TlSbSe2 (space group R3m) / PBE with spin-orbit coupling / electronic band gap at the PBE level with spin-orbit coupling (SOC): 0.06 eV; vs observed: TlSbSe2 (monoclinic, P21): band gap 0.82 eV (single crystal)